First-principles data

## cubic Y2O3 (Ia-3), Zr on Y's site next to interstitial O, charge -2, C1 symmetry
PBEsol at r2SCAN's lattice results
length of the defect's O-Zr bond: 2.068 Å

## amorphous InGaO_x (In/Ga = 2/1), In atom (bonded to 6 O; 3.73 Å from the defect) at an O vacancy (charge 0; the missing O was bonded to 1 In and 2 Ga; nearest metals In at 1.8 Å, Ga at 1.8 Å, Ga at 2.7 Å, Ga at 3.0 Å and In at 3.6 Å)
r2SCAN results
remark: not checked against measurements; a learned potential made the glass; the structure isn't a minimum in HSE06; it may ionize in a larger cell; with the core hole its sign may differ
initial-state In 1s core-level shift (CLS) from the mean In binding energy in the defect-free film: 0.06 eV
initial-state indium 1s core-electron binding energy minus that of the same atom without the defect: 0.12 eV

## diamond cubic elemental silicon, Bi–vacancy pair (E center) (Bi(Si)–Vac(Si)), charge +1, spin 1, about Cs symmetry, nucleus: Si with 3 Si at 2.34 to 2.37 Å and 1 Bi at 2.77 Å, 4.52 Å from the atom with the most spin
PBEsol on HSE06 geometries results
remark: the ground state is unsure; not a gapped ground state in this method; rough, as it's sensitive to the k-mesh; the isotropic part lacks core polarization
A_iso(²⁹Si): -4.68 MHz
anisotropic ²⁹Si hyperfine constant b (A∥ = a + 2b): -1.94 MHz

## monoclinic hafnium dioxide (P2₁/c), Mg–S complex (Mg(Hf)–S(O)), charge -1, spin 1/2, on the O site with 3 Hf at a mean 2.08 Å, about C1 symmetry, nucleus: O with 4 Hf at 2.14 to 2.23 Å, 2.9 Å from the atom with the most spin
PBEsol on HSE06 geometries results
remark: this charge is never the stable one
isotropic hyperfine parameter a for ¹⁷O: -7.94 MHz
anisotropic part b of the ¹⁷O hyperfine interaction (A∥ = a_iso + 2b): -5.60 MHz
nuclear quadrupole coupling constant of ¹⁷O: -0.57 MHz
N↑ − N↓ in the atom's Voronoi cell: 0.039 electrons

## wurtzite aluminium nitride (P6₃mc), Cr atom occupying an Al lattice site, charge -2, spin 5/2, about C3v symmetry, nucleus: Al with 4 N at 1.87 to 1.90 Å, 5.3 Å from the atom with the most spin, mean of 6 alike
r2SCAN on HSE06 geometries results
remark: the isotropic part lacks core polarization
isotropic hyperfine parameter a for ²⁷Al: 1.70 MHz
²⁷Al dipolar hyperfine coupling b (A_∥ = a_iso + 2b): 0.18 MHz

## bare Ir(111), band of the antisymmetric C-H stretch of CH3 bonded to Al (2 modes per cell) at the reacting site before the step Cl* + AlMe2* → AlMe2Cl (earlier: AlMe2Cl monomer dissociates at its bond to Cl), 1.0 nm² cell
rev-vdW-DF2 results
average bond length for the stretching mode: 1.103 Å

## the gas-phase ligand exchange SiH2Br2 + BH3 → SiH3Br + BH2Br
transition-state theory with Eckart tunneling on CCSD(T)//ωB97X-D3(BJ) results
remark: not checked against measurements; its basis overbinds saddles with such heavy atoms, so the barrier is probably too low
log₁₀[k_∞(100 °C)/(cm³ molec⁻¹ s⁻¹)]: -20.9
log₁₀[k_∞(200 °C)/(cm³ molec⁻¹ s⁻¹)]: -19.3
log₁₀[k_∞(300 °C)/(cm³ molec⁻¹ s⁻¹)]: -18.3
log₁₀[k_∞(400 °C)/(cm³ molec⁻¹ s⁻¹)]: -17.5

## two layers of pseudomorphic Cu on Mo(110)
r2SCAN+rVV10 results
remark: the added element's arrangement is assumed
d-band centre of top-layer Cu with respect to E_F: -2.27 eV

## vanadium(III) nitride (VN) (P6̄m2), Mg interstitial migration
optB86b-vdW on r2SCAN geometries results
remark: not checked against measurements
migration energy along [001]: 1.48 eV
migration barrier in all three dimensions: 1.57 eV
formation energy of the highest transition state for Mg migration, referenced to bulk Mg: 11.54 eV

## Mg migration in bulk fcc Rh
PBEsol results
remark: the same calculation in r2SCAN missed its lab check
E_m of the Mg–vacancy complex on Rh sites: 1.95 eV

## GaAs(110) clean surface, reaction Ti(NMe2)4 → Ti(NMe2)3* + NMe2* (dissociative adsorption), 1.35 nm² supercell
rev-vdW-DF2//r2SCAN+rVV10 results
remark: not checked against measurements
adsorption energy before reaction (negative if bound): -1.06 eV
energy change on going from the separated reactants to the product: -0.88 eV

## single Rh adatom at an A step (with a square microfacet) of Au(111)
transition-state theory on RPBE with r2SCAN+rVV10's prefactor results
remark: the same calculation in r2SCAN+rVV10 missed its lab check on barriers; the adatom is metastable, as it's lower once it enters or rearranges the surface
single-path rate of terrace migration by hopping at 25 °C: 2.2e+09 s⁻¹
single-path rate of terrace migration by hopping at 100 °C: 8.5e+09 s⁻¹
single-path rate of terrace migration by hopping at 250 °C: 4e+10 s⁻¹

## reaction Al(N(CH3)2)(EtCp)* → Al(EtCp)* + N(CH3)2* on Al-terminated Ni2Al3(10-11)
RPBE//rev-vdW-DF2 results
activation barrier relative to the adsorbed reactant: 0.61 eV

## a-TiSi₂O₆, one NH3 molecule, at one cell's bottleneck, in a ring of 5 Ti, 7 Si and 12 O atoms, centred 1.95 Å from the nearest atom of the undisturbed glass, closest contact H to O 2.20 Å, at the transition state
r2SCAN+rVV10 results
remark: a learned potential made the glass; a lower path may be missing
7th highest guest harmonic frequency in the frozen-host approximation: 540 1/cm
8th highest guest harmonic frequency in the frozen-host approximation: 420 1/cm
9th highest guest harmonic frequency in the frozen-host approximation: 250 1/cm
10th highest guest harmonic frequency in the frozen-host approximation: 240 1/cm
11th highest guest harmonic frequency in the frozen-host approximation: 160 1/cm

## amorphous InGaZnO4 (cooled at 3 K/ps), O atom (bonded to 1 In, 1 Ga and 1 Zn; 3.92 Å from the defect) at interstitial H (charge +1; as a hydroxyl; nearest metals Ga at 2.5 Å, In at 2.7 Å, Ga at 2.9 Å, In at 3.1 Å and Zn at 3.1 Å)
r2SCAN results
remark: not checked against measurements; a learned potential made the glass; without the cell's charged background, about 0.2 eV higher per unit of positive charge; with the core hole its sign may differ
initial-state O 1s core-level shift (CLS) from the mean O binding energy in the defect-free film: 0.34 eV
initial-state oxygen 1s core-electron binding energy minus that of the same atom without the defect: 0.18 eV

## a Si dangling bond (backed by three O) near the interface of SiO2 on Si0.75Ge0.25(110) strained to Si, 4.3 Å into the amorphous SiO2 from interface 2, total charge 0, reaction: Si• + HCl → Si-Cl + H
r2SCAN+rVV10 results
remark: one path at one site in one model; an end point may not be fully relaxed; a higher saddle may be missing; not checked against measurements
ΔE‡ (forward): 0.65 eV
backward barrier: 1.49 eV

## H-covered Ru(0001) (θ = 1 ML, fcc sites), C atom (in a molecule with no bond to the surface; bonded to 2 H, C and Ga; one of 3 alike) of intact adsorbed GaEt3, areal coverage of 0.99 per square nanometer
PBEsol ΔSCF on r2SCAN+rVV10 geometries results
remark: not checked against measurements
core-level C 1s binding-energy shift (relative to C bonded to 2 H, C and Ga in gaseous GaEt3, after adding the adsorbate-free surface's work function): -1.41 eV

## cobalt monosilicide (CoSi) (P2₁3), freestanding (110) thin film (t = 0.62 nm), 12-layer slab, both surfaces Si-terminated, cut 0.58 Å above the underlying Co/Si layer, 3.7 Cl atoms/nm² ordered on the upper surface only, T = 300 K, transport along [001]
RPBE on rescaled r2SCAN geometries results
remark: not checked against measurements; functionals differ widely on its moments
ballistic conductance per unit width: 2.51 G₀/nm
specific ballistic conductance G_b/A: 0.309 ×10¹⁵ S/m²
ballistic conductance per unit area normalised by its bulk value: 4.10
electrical conductivity normalized to the bulk value for the same constant relaxation time: 4.20
majority-spin fraction of the ballistic conductance: 63 %
ballistic conductance normalized to the clean-film value in the same crystallographic direction: 0.867

## amorphous indium gallium zinc oxide with an atomic ratio of In:Ga:Zn = 1:3:6, O atom (bonded to 2 Ga and 1 Zn; 3.88 Å from the defect) at interstitial H (charge -1; as a hydroxyl; nearest metals Ga at 2.3 Å, Zn at 2.3 Å, Zn at 2.6 Å, Zn at 2.7 Å and Zn at 2.8 Å)
r2SCAN results
remark: not checked against measurements; a learned potential made the glass; metals trap two of the electrons, and in HSE06 such forms are almost never as stable as charge +1; without the cell's charged background, about 0.2 eV higher per unit of positive charge; with the core hole its sign may differ
initial-state O 1s core-level shift (CLS) from the mean O binding energy in the defect-free film: 0.00 eV
initial-state oxygen 1s core-electron binding energy minus that of the same atom without the defect: -0.45 eV

## the gas-phase dissociative electron attachment e⁻ + Zr(OMe)4(NHMe2) → Zr(OMe)4⁻ + HNMe2
PBE0-D3(BJ)//ωB97X-D3(BJ) results
remark: not checked against measurements
E_th (thermochemical, 0 K): 1.14 eV

## α-cristobalite SiO₂(101) slab with single (Q3) silanols at a coverage of 4.9 nm⁻², C atom (in a molecule with no bond to the surface; bonded to 4 C) of intact adsorbed dicobalt hexacarbonyl tert-butylacetylene, areal coverage of 0.61 per square nanometer
HSE06 ΔSCF on r2SCAN+rVV10 geometries results
remark: not checked against measurements
core-level C 1s binding-energy shift (relative to C bonded to 4 C in gaseous CCTBA): -0.45 eV

## the reaction Al(CH3CH(CH2)CH3)3F* → Al(CH3CH(CH2)CH3)2F* + CH3CH(CH2)CH3* on Al-terminated D023-ZrAl3(110)
harmonic transition-state theory on RPBE//rev-vdW-DF2 results
log10(k_f/s⁻¹) at 200 °C: 4.0
log10(k_f/s⁻¹) at 300 °C: 5.6
log10(k_f/s⁻¹) at 400 °C: 6.7
common logarithm of the rate constant of the back reaction in s⁻¹ per site, at 300 °C and unit coverages: 3.4

## the reaction CH2* → CH* + H* on Si/Ti-terminated Ti5Si3(0001)
rev-vdW-DF2 results
remark: not checked against measurements; the program warned about an electronic state
ΔE of reaction with adsorbates at infinite separation: -0.99 eV

## amorphous GaZnO_x (Ga/Zn = 2/1), Ga atom (bonded to 5 O; 3.12 Å from the defect) at an O vacancy holding two H (charge 0; as two H on metals; the missing O was bonded to 2 Ga and 1 Zn; nearest metals Ga at 1.7 Å, Ga at 1.9 Å, Zn at 2.0 Å, Zn at 3.0 Å and Ga at 3.1 Å)
r2SCAN results
remark: such values missed their lab check; a learned potential made the glass
NQCC C_Q for Ga-71: 19.9 MHz
EFG asymmetry parameter η: 0.22